Simulation summary

Within r2SCAN, Ir2LaGe2 (I4/mmm, #139) is found to have a formation enthalpy of -0.85 eV atom⁻¹.
Within r2SCAN, IrCuBaS3 (Cmcm, #63) is found to have a formation enthalpy of -0.95 eV atom⁻¹.
KIO3 (Cc, #9) was studied in r²SCAN+rVV10, where its formation enthalpy equals -1.05 eV atom⁻¹. Measurements on KIO3 (P1) find a formation enthalpy of -501.4 kJ/mol (298 K).
Al3PbTe4 (P-3m1, #164) was studied in r²SCAN+rVV10, where its formation enthalpy equals -0.39 eV atom⁻¹.
Within vdW-DF3-opt2, K2AgAs (Cmcm) is found to have a formation enthalpy of -0.43 eV atom⁻¹.
Within r2SCAN, VSrSbO6 (P312, #149) is found to have a formation enthalpy of -2.37 eV atom⁻¹.
AgNaSe (P4/nmm, #129) was studied in r²SCAN+rVV10, where its formation enthalpy equals -0.73 eV atom⁻¹.
Within r²SCAN+rVV10, AlIn3Se5S (P31, #144) is found to have a formation enthalpy of -0.77 eV atom⁻¹.
HgAg2I4 (P-42m, #111) was studied in r2SCAN, where its formation enthalpy equals -0.34 eV atom⁻¹.
Lu2O2S (P-3m1, #164) was studied in r2SCAN, where its formation enthalpy equals -3.44 eV atom⁻¹.
CsBrClF (P4mm) was studied in r²SCAN+rVV10, where its formation enthalpy equals -1.61 eV atom⁻¹.
NaK2SbSe4 (I-42m, #121) was studied in r²SCAN+rVV10, where its formation enthalpy equals -0.99 eV atom⁻¹.
Within r²SCAN+rVV10, RaMo3Te3 (P63/m) is found to have a formation enthalpy of -0.70 eV atom⁻¹.
Sn2OF2 (C2/m, #12) was studied in r²SCAN+rVV10, where its formation enthalpy equals -2.04 eV atom⁻¹.
Y2CuSi3 (Imm2) was studied in PBEsol, where its formation enthalpy equals -0.80 eV atom⁻¹.
NaBiSn2Te4 (C2/m) was studied in r²SCAN+rVV10, where its formation enthalpy equals -0.46 eV atom⁻¹.
ScYGeH (I4/mmm, #139) was studied in r2SCAN, where its formation enthalpy equals -0.80 eV atom⁻¹.
IrLaS6 (R-3, #148) was studied in r2SCAN, where its formation enthalpy equals -0.90 eV atom⁻¹.
Within vdW-DF-cx, Si2SeS3 (P2221, #17) is found to have a formation enthalpy of -0.59 eV atom⁻¹.
PdSe (P42/m, #84) was studied in r2SCAN, where its formation enthalpy equals -0.39 eV atom⁻¹.
Within HSE06+D3, Ca2AsI (R-3m, #166) is found to have a formation enthalpy of -1.62 eV atom⁻¹.
Ra2IrH4 (I4/mmm) was studied in r2SCAN, where its formation enthalpy equals -0.57 eV atom⁻¹.
K2I3Br (C2/m) was studied in r²SCAN+rVV10, where its formation enthalpy equals -1.17 eV atom⁻¹.
Within r²SCAN+rVV10, Li2ICl (P3m1, #156) is found to have a formation enthalpy of -1.70 eV atom⁻¹.
Within r²SCAN+rVV10, Ti2O3F (C2/m) is found to have a formation enthalpy of -3.33 eV atom⁻¹.
Within PBEsol, LiNdTi2O6 (Pmc21) is found to have a formation enthalpy of -3.13 eV atom⁻¹.
AlSeBr (P21/c) was studied in r²SCAN+rVV10, where its formation enthalpy equals -1.12 eV atom⁻¹.
CuMnLi3As2 (Pnma, #62) was studied in r2SCAN, where its formation enthalpy equals -0.61 eV atom⁻¹.
Within r²SCAN+rVV10, MnVTe2 (P-3m1) is found to have a formation enthalpy of -0.59 eV atom⁻¹.
Within r²SCAN+rVV10, Bi3In4Rb (P4/mmm, #123) is found to have a formation enthalpy of -0.12 eV atom⁻¹.
Sn2CrInSe6 (P-31m, #162) was studied in r²SCAN+rVV10, where its formation enthalpy equals -0.53 eV atom⁻¹.
HfLiON (Pmmn, #59) was studied in r²SCAN+D4, where its formation enthalpy equals -2.42 eV atom⁻¹.